Crystal & Space group & System & Theory & Mean screening shift of the Bi 4f7/2 core level [eV] \\
\hline
La4Bi2O9 & P1 & element: Bi & r²SCAN & 1.39 \\